Simulation summary

gas-phase DEA reaction CoFCl$_2$ + e⁻ → CoCl$_2$ + F⁻; PBE0-D3(BJ)//ωB97X-D3(BJ) (remark: not checked against measurements); thermochemical onset at 0 K -0.37 eV
amorphous InGaZnO4 with 6.9 OH per nm², F atom (bonded to Ga and Zn of the surface) of reacted F2 (split into F (on Ga and Zn) and F (on Ga)), coverage 0.86 per nm²; r2SCAN ΔSCF on r2SCAN+rVV10 geometries (remark: not checked against measurements; one small patch, and a learned potential made the glass; the surface is metastable, as it has a lower form; other products may be lower); ΔE$_B$(F 1s) relative to F-bound F in F$_2$ gas -8.09 eV; initial-state contribution to the F 1s core-level shift relative to F bonded to F in gas-phase F$_2$ -5.09 eV; final-state contribution ΔE$_{final}$ to the F 1s BE shift from F bonded to a neighboring F in gaseous F$_2$ -3.00 eV